With transition-state theory on r2SCAN+rVV10, we obtain for the reaction [C11H19O2]* + HfCl4 → Cl* + [C11H19O2]HfCl3 at a full inhibitor layer of 2,2,6,6-tetramethyl-3,5-heptanedione (enol) (bound by Hthd + OH* → C11H19O2* + H2O; 1.4 per nm²) on a-SiO2 with an OH site density of 4.1 sites/nm² (cell footprint 1.45 nm², gas pressure set to 10 Pa) (remark: not checked against measurements; an unconfirmed saddle; one patch of a glass that a learned potential made; the reference layer relaxed to a lower form; the slab has a lower form; with estimated vibrations) a log10 of the pre-exponential factor for the reaction from the adsorbed state in s⁻¹ at 250 °C of 13.1 and a log10 k_fwd (k_fwd in s⁻¹, adsorbed reactant) at 250 °C of -9.6.